DFT results

At the optB88-vdW//r2SCAN+rVV10 level, the reaction C2H6ClOSi* + H* → C2H7ClOSi at a full inhibitor layer of dichlorodimethylsilane (bound by SiMe2Cl2 + H* → SiC2H6Cl* + HCl; 3.3 per nm²) on amorphous HfO₂ with 6.7×10¹⁴ OH/cm² (lateral cell area: 1.19 nm²) (remark: r2SCAN+rVV10 missed its lab check on layers' densities and losses; one patch of a glass that a learned potential made) shows a reaction energy to the adsorbed products of 0.43 eV, an energy of reaction to the separated products of 1.48 eV and a product desorption energy of 1.05 eV.